Computed values

HSE06@PBE gives orthorhombic ordered Hf₀.₂₅Zr₀.₇₅S₂ (space group Amm2) a calculated min. direct gap of 2.023 eV.
revPBE gives trigonal Al2 In4 N5 P1 (space group P3m1) (using the Ga₄Al₂N₅P cell parameters) a density of electronic states g(E) within roughly 0.4 eV on either side of the Fermi level of 0.035 states/eV per atom.
SCAN gives hexagonal Ge1 Hf3 Sn2 (space group P6̄m2) a density of electronic states g(E) within roughly 0.2 eV on either side of the Fermi level of 0.425 states/eV per atom.
DFT (r2SCAN) gives tetragonal intermetallic PtPd₃CuAl₃ (space group P4mm) (-1.2% (100) biaxial strain) (remark: doubtful) an energy relative to the unstrained structure of 0.259 meV/atom.
DFT-PBEsol gives monoclinic Ge2 O8 Si1 Zr1 (space group C2/m) a calculated VBM–CBM gap of 2.27 eV.
hybrid DFT (HSE06) gives monoclinic S3 Se5 Sn3 Ti1 (space group Pm) (using the ZrSn₃S₃Se₅ cell parameters) (remark: doubtful: so small a gap may close between the k-points) a calculated VBM–CBM gap of 0.03 eV.
MACE-MPA-0 (machine-learned potential) predicts that orthorhombic nickel silicide NiSi (space group Pmmn) (at 12 GPa) (remark: doubtful: it relaxed to a cell whose proportions differ from the given one's by over 8%) has a lowest optical phonon frequency at Γ (imaginary shown as negative) of 170.7 cm-1.
PET-OMat-S+D3(BJ) (machine-learned potential) predicts that monoclinic ordered Cd₀.₇₅Hg₀.₂₅Se (space group Pm) has an E_form of -0.45 eV per atom.
SCAN predicts that a 2D form of Ge2 In1 S5 Sb1 has a calculated min. direct gap of 0.989 eV.
When unstrained WSi2 (CrSi2 type (C40), P6222) is measured, the density is 10.12 g/cm³ (X-ray density). When unstrained WSi2 (CrSi2 type, hexagonal, P6222) is measured, a = 4.614, c = 6.414 Å (300 K). DFT (r2SCAN) predicts that hexagonal WSi₂ (+2% (112̄0) biaxial strain) has a unit cell dimension a of 4.639 Å, a lattice constant c of 6.746 Å, a crystallographic density Dx of 9.655 g cm⁻³, an average nearest-neighbor distance of 2.601 Å, a shortest W–neighbor distance in the first coordination shell of 2.612 Å and a longest center-to-vertex distance in the W coordination polyhedron of 2.726 Å.
DFT-PBEsol gives SnSi3C4 (space group P-43m) an E_form of 0.07 eV per atom.
RPBE gives tetragonal Al2 N1 P1 (space group P4̄m2) a density of electronic states g(E) within roughly 0.2 eV on either side of the Fermi level of 0.070 states/eV per atom.
DFT-PBE predicts that rhombohedral lanthanum scandium aluminum oxide LaScAl₂O₆ (space group R32) has an E_form of -3.16 eV per atom.
As measured, HfO2 (phase not stated) has a density of 10.2 g/cm³. DFT-PBE gives rutile HfO₂ (space group P4₂/mnm) a crystallographic density Dx of 9.143 g cm⁻³, an average nearest-neighbor distance of 2.098 Å, a unit cell dimension a of 4.865 Å, a lattice constant c of 3.230 Å and a minimum Hf–neighbor distance d_min of 2.098 Å.
PBE+D3(BJ) gives trigonal ordered Bi₂NbTe₂.₅Se₀.₅ (space group P3m1) an E_form of -0.09 eV per atom.
MACE-MPA-0 (machine-learned potential) gives tetragonal Ga2 N1 P1 (space group P4̄m2) a modulus of rigidity (Hill average) of 35.57 GPa, a polycrystalline Young's modulus (Hill) of 92.94 GPa, an elastic constant C11 of 132.7 GPa, an elastic constant C12 of 39.08 GPa, an elastic constant C13 of 64.41 GPa and an elastic constant C33 of 120.2 GPa.